First-principles data

According to PET-MAD-S 1.6+D3(BJ) (machine-learned potential), ScBi$_{2}$SbTe$_{6}$ in R3m has an E$_{f}$ of -0.5 eV per atom.

At the r2SCAN+D3(BJ) level, BaLi2S2 in P-3m1 shows an E$_{f}$ of -1.9 eV per atom.